HSE06 run on H interstitial near the amorphous Al2O3/amorphous InGaZn4O7 interface, on the a-Al2O3 side, 4.0 Å from interface 1, bonds: 1 O at charge +1, 2 Al at charge -1 (remark: one site in one model) finished: total spin magnetic moment (q = +1) = 0.00 Bohr magnetons, H–O bond length, the shortest bond of the H atom, in charge state +1 = 0.959 Å, IAO-based partial atomic charge on H at total charge +1 = 0.37 e
r2SCAN run on ordered Hf0.5Zr0.5O2 (space group Pc), Y_{Hf}, alloy with ordered site occupancies, energetically preferred defect structure taken separately for each charge (remark: not checked against measurements) finished: V_rel (q = -1, EF = VBM) = 7.5 Å³, relaxation volume for q = -1, EF at the CBM = 5.4 Å³, sensitivity of the defect formation energy to biaxial tensile strain in the (001) plane, charge state -1, electron chemical potential at the VBM = -126 meV/%, linear coefficient of E_f(ε) for uniaxial stress in the [100] direction, ε > 0 in tension, charge state -1, εF at the VBM = -14 meV/%